Computed values

1. a-InGaZnO4, In atom (bonded to 6 O at 2.09 to 2.37 Å), melt-quench model no. 4, without defects: r2SCAN (remark: such values missed their lab check, which had only other elements; a learned potential made the glass) quadrupole coupling C_Q of ¹¹⁵In 230 MHz, field-gradient asymmetry η 0.63
2. amorphous In-Ga-Zn-O (In:Ga:Zn = 3:2:1), In atom (bonded to 6 O; 3.05 Å from the defect) at an O vacancy holding one H (charge -1; as H on metal; the missing O was bonded to 2 In and 2 Ga; nearest metals In at 2.0 Å, In at 2.3 Å, Ga at 2.3 Å, Ga at 2.3 Å and In at 2.9 Å): HSE06 on r2SCAN geometries (remark: such values missed their lab check, which had only other elements; a learned potential made the glass; it may ionize in a larger cell; metals trap two of the electrons, and in HSE06 such forms are almost never as stable as charge +1) quadrupole coupling C_Q of ¹¹⁵In -322 MHz
3. amorphous In-Zn oxide (In:Zn = 1:3), In atom (with a share of the trapped electrons; neighbours O at 2.08, 2.12, 2.22 and 2.33 Å; nearest metal In at 2.79 Å; 2.96 Å from the defect) at interstitial H (charge -1; as a hydroxyl; nearest metals Zn at 2.4 Å, Zn at 2.5 Å, Zn at 2.6 Å, Zn at 2.6 Å and Zn at 2.7 Å): HSE06 on r2SCAN geometries (remark: such values missed their lab check, which had only other elements; a learned potential made the glass; it may ionize in a larger cell; metals trap two of the electrons, and in HSE06 such forms are almost never as stable as charge +1) quadrupole coupling C_Q of ¹¹⁵In 196 MHz, field-gradient asymmetry η 0.69
4. amorphous oxide of In and Zn in the atomic ratio 1:5, In atom (bonded to 5 O; 3.55 Å from the defect) at an O vacancy holding two H (charge 0; as two H on metals; the missing O was bonded to 3 In; nearest metals In at 2.0 Å, In at 2.3 Å, In at 2.8 Å, Zn at 3.5 Å and Zn at 3.6 Å): LAK on r2SCAN geometries (remark: such values missed their lab check, which had only other elements; a learned potential made the glass) quadrupole coupling C_Q of ¹¹⁵In 230 MHz
5. amorphous In-Ga-Zn-O (In:Ga:Zn = 3:1:1), In atom (neighbours O at 2.12, 2.13, 2.14, 2.17, 2.28 and 2.32 Å; nearest metal In at 3.05 Å; 2.68 Å from the defect) at interstitial H (charge +1; as a hydroxyl; nearest metals In at 2.6 Å, Zn at 2.7 Å, In at 2.7 Å, Ga at 2.7 Å and In at 2.8 Å): HSE06 on r2SCAN geometries (remark: such values missed their lab check, which had only other elements; a learned potential made the glass) quadrupole coupling C_Q of ¹¹⁵In 255 MHz, field-gradient asymmetry η 0.39
6. amorphous In-Ga-Zn oxide (In:Ga:Zn = 10:1:1), In atom (bonded to 7 O at 2.13 to 2.63 Å), defect-free, quenched sample 4: HSE06 on r2SCAN geometries (remark: such values missed their lab check, which had only other elements; a learned potential made the glass) quadrupole coupling C_Q of ¹¹⁵In 178 MHz
7. amorphous In-Ga-Zn-O (In:Ga:Zn = 2:1:1), In atom (bonded to 5 O at 2.09 to 2.16 Å), melt-quench model no. 7, without defects: HSE06 on r2SCAN geometries (remark: such values missed their lab check, which had only other elements; a learned potential made the glass) quadrupole coupling C_Q of ¹¹⁵In 185 MHz
8. amorphous In-Ga-Zn-O (In:Ga:Zn = 3:1:2), In atom (bonded to 6 O; 3.45 Å from the defect) at interstitial H (charge +1; as a hydroxyl; nearest metals In at 2.4 Å, In at 2.6 Å, In at 2.8 Å, In at 2.9 Å and In at 3.4 Å): r2SCAN (remark: such values missed their lab check, which had only other elements; a learned potential made the glass) quadrupole coupling C_Q of ¹¹⁵In 203 MHz, field-gradient asymmetry η 0.40
9. amorphous In-Ga-Zn-O (In:Ga:Zn = 2:2:1), In atom (bonded to 6 O at 2.10 to 2.29 Å), melt-quench model no. 3, without defects: r2SCAN (remark: such values missed their lab check, which had only other elements; a learned potential made the glass; the sign means little, as η is near 1) quadrupole coupling C_Q of ¹¹⁵In 149 MHz, field-gradient asymmetry η 0.93
10. a-In2O3, In atom (bonded to 5 O; to 6 O without the defect; 2.01 Å from the defect) at an O vacancy (charge 0; the missing O was bonded to 3 In; nearest metals In at 1.5 Å, In at 2.0 Å, In at 2.3 Å, In at 3.4 Å and In at 3.6 Å): LAK on r2SCAN geometries (remark: such values missed their lab check, which had only other elements; a learned potential made the glass; it may ionize in a larger cell) quadrupole coupling C_Q of ¹¹⁵In -179 MHz
11. amorphous In-Ga-Zn oxide (In:Ga:Zn = 5:1:6), In atom (bonded to 5 O; 3.32 Å from the defect) at an O vacancy (charge +2; the missing O was bonded to 3 In; nearest metals In at 2.3 Å, In at 2.5 Å, In at 3.0 Å, In at 3.2 Å and In at 3.3 Å): HSE06 on r2SCAN geometries (remark: such values missed their lab check, which had only other elements; a learned potential made the glass; includes a lasting rearrangement of the glass) quadrupole coupling C_Q of ¹¹⁵In 138 MHz
12. amorphous oxide of In and Zn in the atomic ratio 1:2, In atom (bonded to 6 O at 2.18 to 2.38 Å), melt-quench model no. 1, without defects: LAK on r2SCAN geometries (remark: such values missed their lab check, which had only other elements; a learned potential made the glass) quadrupole coupling C_Q of ¹¹⁵In 89 MHz